Simulation summary

We ran PBEsol on InGa5P3Sb3 (P3m1) (at 1 GPa) and found that its lowest optical phonon at the zone centre (negative if imaginary) is 23.41 cm⁻¹.

We ran SevenNet-0 (machine-learned potential) on Ni4Zn3Al (I4/mmm) (at a pressure of 2.5 GPa) and found that its lowest optical phonon at the zone centre (negative if imaginary) is 116.3 cm⁻¹.

We ran LDA on IrRh2Pt (I-4m2) and found that its lowest optical phonon at the zone centre (negative if imaginary) is 153.8 cm⁻¹.

We ran PBEsol on 2H-AgAlO2 (+3% [0001] uniaxial strain, lateral dimensions fixed) and found that its lowest optical phonon at the zone centre (negative if imaginary) is 60.16 cm⁻¹, its mean electronic relative permittivity is 6.100, its long-wavelength refractive index (mean over directions) is 2.470 and its birefringence (extraordinary less ordinary index) is -0.054.

We ran r2SCAN on Cd2Zn3S4Se (I-4m2) and found that its lowest optical phonon at the zone centre (negative if imaginary) is 34.53 cm⁻¹, its mean electronic relative permittivity is 5.735 and its long-wavelength refractive index (mean over directions) is 2.395.

We ran HSE06 on Be2HgZnS4 (Cm) and found that its lowest optical phonon at the zone centre (negative if imaginary) is 43.09 cm⁻¹.

When InVO2 (R-3m) (+1.5% [0001]/[1-100] shear strain) is calculated with r2SCAN, the lowest optical phonon at the zone centre (negative if imaginary) is 61.73 cm⁻¹.

When CdI2-type SiS2 is calculated with optB88-vdW, the lowest optical phonon at the zone centre (negative if imaginary) is 230.0 cm⁻¹.

We ran r2SCAN on LiNbO2 (P63/mmc) (-1% biaxial strain in the (10-10) plane) and found that its lowest optical phonon at the zone centre (negative if imaginary) is 75.00 cm⁻¹, its mean electronic relative permittivity is 8.288 and its long-wavelength refractive index (mean over directions) is 2.879.

When Al3P2As (Imm2) is calculated with r2SCAN, the lowest optical phonon at the zone centre (negative if imaginary) is 119.9 cm⁻¹, the mean lattice thermal conductivity at 300 K is 52.33 W/(m K) and the mean lattice thermal conductivity at 300 K with a single isotope of each element is 52.33 W/(m K).

When Hf5C2Ge2Sn (R3m) is calculated with r2SCAN, the lowest optical phonon at the zone centre (negative if imaginary) is -42.55 cm⁻¹.

We ran HSE03 on LiCd2GaS4 (I-42m) (+1.5% (001) biaxial strain) and found that its lowest optical phonon at the zone centre (negative if imaginary) is 68.46 cm⁻¹.

When HfZr3V4N4 (I4mm) is calculated with MACE-MPA-0 (machine-learned potential), the lowest optical phonon at the zone centre (negative if imaginary) is 128.4 cm⁻¹.

When CuAl2-type Zr2Ni is calculated with PBEsol, the lowest optical phonon at the zone centre (negative if imaginary) is 125.3 cm⁻¹.

We ran GAM on c-ZrO2 and found that its lowest optical phonon at the zone centre (negative if imaginary) is 161.5 cm⁻¹.

We ran PET-OMat-S (machine-learned potential) on W2Mo4C5Si (P3m1) and found that its lowest optical phonon at the zone centre (negative if imaginary) is 70.92 cm⁻¹.

When CaMgGe2Al (I-4m2) is calculated with MACE-MPA-0 (machine-learned potential), the lowest optical phonon at the zone centre (negative if imaginary) is 81.44 cm⁻¹.

When In3Ga3AlAs7 (R3m) is calculated with PBEsol, the lowest optical phonon at the zone centre (negative if imaginary) is 27.84 cm⁻¹, the mean lattice thermal conductivity at 300 K is 13.94 W/(m K), the lattice thermal conductivity across the c axis at 300 K is 15.62 W/(m K), the lattice thermal conductivity along the c axis at 300 K is 10.58 W/(m K) and the mean lattice thermal conductivity at 300 K with a single isotope of each element is 14.01 W/(m K).

When Mg2HgZn5Se8 (P3m1) is calculated with SevenNet-0 (machine-learned potential), the lowest optical phonon at the zone centre (negative if imaginary) is 15.13 cm⁻¹.

When MnFeAl2 (Fm-3m) is calculated with HSE12s, the lowest optical phonon at the zone centre (negative if imaginary) is 155.8 cm⁻¹.

When CaMnS2O8 (C2/m) (in the unit cell of CaCoS2O8) is calculated with r2SCAN, the lowest optical phonon at the zone centre (negative if imaginary) is -74.01 cm⁻¹.

We ran SevenNet-l3i5+D3(BJ) (machine-learned potential) on He (Pm-3n) and found that its lowest optical phonon at the zone centre (negative if imaginary) is 92.93 cm⁻¹.

We ran r2SCAN on Pd3Cd2 (I4/mmm) and found that its lowest optical phonon at the zone centre (negative if imaginary) is 90.88 cm⁻¹.

When Be2Cd2SeS3 (Pm) is calculated with r2SCAN, the lowest optical phonon at the zone centre (negative if imaginary) is 50.08 cm⁻¹, the mean electronic relative permittivity is 5.508 and the long-wavelength refractive index (mean over directions) is 2.347.